Computed values

Calculations on Al3Ir6Y2B (space group #187) with LDA (remark: doubtful: it includes the strain energy of another functional's geometry) yield an enthalpy of formation of -0.68 eV atom⁻¹.
With r²SCAN, we obtain for Ni2LiNa3K2O4 (space group #21) an enthalpy of formation of -1.25 eV atom⁻¹.
With mBEEF, we obtain for Ba8SbAs3H4 (space group #107) (remark: doubtful: it includes the strain energy of another functional's geometry) an enthalpy of formation of -1.00 eV atom⁻¹.
With rev-vdW-DF2, we obtain for NiCo3B4 (space group #6) (remark: doubtful: it includes the strain energy of another functional's geometry) an enthalpy of formation of -0.38 eV atom⁻¹.
In the lab, HgSe (F-43m) shows a formation enthalpy of -43.3 kJ/mol. Calculations on HgSe (space group #59) with PBEsol yield an enthalpy of formation of -0.15 eV atom⁻¹.
Calculations on Ti10B3C3Si4 (space group P2/m) with rMS-RPBEl (remark: doubtful: it includes the strain energy of another functional's geometry) yield an enthalpy of formation of -0.67 eV atom⁻¹.
With PBEsol, we obtain for GaCu2BSe4 (space group #40) an enthalpy of formation of -0.25 eV atom⁻¹.
With r²SCAN, we obtain for Sn2Zn6Sc6Si (space group #12) an enthalpy of formation of -0.48 eV atom⁻¹.
With r2SCAN+rVV10, we obtain for ScBN2 (space group #12) (remark: doubtful: it includes the strain energy of another functional's geometry) an enthalpy of formation of -1.36 eV atom⁻¹.
Calculations on Ni2Fe4Pd (space group #2) with HSE06 (remark: doubtful: it includes the strain energy of another functional's geometry) yield an enthalpy of formation of -0.11 eV atom⁻¹.
Calculations on NbMoO4 (space group I-4m2) with PBEsol yield an enthalpy of formation of -2.25 eV atom⁻¹.
With PBEsol, we obtain for PdBiSe (space group P213) an enthalpy of formation of -0.40 eV atom⁻¹.
Calculations on PdSrSi (space group #198) with r²SCAN yield an enthalpy of formation of -0.81 eV atom⁻¹.
With LDA, we obtain for Zn3HgCd2Se6 (space group #156) (remark: doubtful: it includes the strain energy of another functional's geometry) an enthalpy of formation of -0.50 eV atom⁻¹.
With PBEsol, we obtain for AuLa2Ge (space group #225) an enthalpy of formation of -0.74 eV atom⁻¹.
Calculations on ScYAs (space group #129) with MACE-MPA-0 (machine-learned potential) yield an enthalpy of formation of -1.04 eV atom⁻¹.